Simulation summary

Crystal & Space group & Case & Method & Remark & ⁸⁹Y isotropic hyperfine coupling constant [MHz] & Anisotropic ⁸⁹Y hyperfine parameter b (A∥ = a + 2b) [MHz] \\
\hline
wurtzite AlN & P63mc & Y on Al's site next to a vacancy of Al, charge -1, spin 1, about Cs symmetry, nucleus: Y with 5 N at 2.10 to 2.59 Å, part of the defect, 4.19 Å from the atom with the most spin & DD-PBE0 on HSE06 geometries & the isotropic part lacks core polarization & 0.99 & -0.49 \\
cubic Y2O3 & Ia-3 & Ti atom occupying an Y lattice site (TiY), charge +2, spin 1/2, on the Y site with 6 O at a mean 2.28 Å, about C1 symmetry, nucleus: Y with 6 O at 2.21 to 2.39 Å, 2.32 Å from the atom with the most spin & HSE & the isotropic part lacks core polarization & 6.13 & -0.14 \\
alpha-quartz GeO2 & P3121 & Y atom occupying a Ge lattice site next to a Si atom occupying a Ge lattice site (YGe–SiGe), charge 0, spin 1/2, about C1 symmetry, nucleus: Y with 6 O at 2.04 to 3.06 Å, part of the defect, 2.48 Å from the atom with the most spin & HSE & a lower, rearranged state exists; the isotropic part lacks core polarization & 4.88 & 0.06 \\
monoclinic HfO2 & P21/c & Li in an interstitial position next to an Y atom occupying a Hf lattice site (Li_i–Y_Hf), charge +1, spin 1/2, about C1 symmetry, nucleus: Y with 7 O at 2.16 to 2.35 Å, part of the defect, 2.28 Å from the atom with the most spin & PBEsol on HSE06 geometries & a lower, rearranged state exists; the isotropic part lacks core polarization & 2.63 & -0.14 \\
cubic diamond (C) & - & substitutional Y (YC), charge 0, spin 1/2, about Cs symmetry, nucleus: Y with 12 C at 1.94 to 2.65 Å, part of the defect, 1.94 Å from the atom with the most spin & HSE & hardly checked against measurements for such a metal; the orbital term is left out, and may be large; the isotropic part lacks core polarization & 10.4 & -22.6 \\
alpha-Al2O3 & R-3c & Al vacancy next to an Y atom occupying an Al lattice site (VAl–YAl), charge 0, spin 1/2, about C1 symmetry, nucleus: Y with 7 O at 2.09 to 2.83 Å, part of the defect, 7.11 Å from the atom with the most spin & HSE & a lower, rearranged state exists; the isotropic part lacks core polarization & -0.03 & -0.02 \\
A-type La2O3 & - & Y atom occupying a La lattice site next to an Al atom occupying a La lattice site (YLa–AlLa), charge +1, spin 1/2, about C1 symmetry, nucleus: Y with 7 O at 2.25 to 2.61 Å, part of the defect, 2.47 Å from the atom with the most spin & HSE & a lower, rearranged state exists; the isotropic part lacks core polarization & 6.94 & 0.18 \\